[MACE-MPA-0 (machine-learned potential)] orthorhombic aluminium niobate [Pnc2], under biaxial strain of -1.5% in the (100) plane (remark: without LO-TO splitting): maximum zone-center phonon frequency (no LO-TO splitting) = 855 cm-1
[r²SCAN] δ-TiCu [P4/mmm], +2.4% uniaxial strain along [100] (remark: without LO-TO splitting): maximum zone-center phonon frequency (no LO-TO splitting) = 239 cm-1